Calculated properties

1. Al7InN8 [Cm, #8], Ir_Al defect, alloy with ordered site occupancy, 4b crystallographic site with 4 adjacent nitrogen atoms, 1.90 Å away on average: DD-RSH-CAM FWHM at 300 K of the luminescence from electron capture by a centre of charge +1 0.61 eV
2. N2OSi2 [Cmc2_1, #36], Zn_Si defect: DD-RSH-CAM FWHM at 300 K of the luminescence from electron capture by a centre of charge -1 0.83 eV
3. tetragonal perovskite O3PbTi, Bi_Pb defect: DD-RSH-CAM (remark: this method missed its lab check on levels) full width at half maximum of the emission band at 300 K for hole capture at charge 0 0.72 eV
4. Al7N8Sc [Cm, #8], Ba_Sc defect, ordered alloy: DD-RSH-CAM (remark: this method missed its lab check on levels) FWHM at 300 K of the luminescence from electron capture by a centre of charge 0 0.63 eV
5. ferroelectric LiNbO3 [R3c, #161], B_i defect: DD-RSH-CAM (remark: a lower state may be missing; a less sure level; this method missed its lab check on levels) full width at half maximum of the emission band at 300 K for hole capture at charge +2 0.70 eV
6. rhombohedral BaO3Ti [R3m, #160], Sr_Ti defect: DD-RSH-CAM (remark: may be too deep) FWHM at 300 K of the luminescence from electron capture by a centre of charge -1 0.72 eV
7. h-BN [P6_3/mmc, #194], vanadium substitutional on boron: DD-RSH-CAM (remark: this method missed its lab check on levels) FWHM at 300 K of the luminescence from electron capture by a centre of charge +1 0.68 eV
8. alpha-quartz SiO2 [P3221], Fe on Si's site: DFT-HSE06 (remark: this method missed its lab check on levels) FWHM at 300 K of the luminescence from electron capture by a centre of charge 0 0.94 eV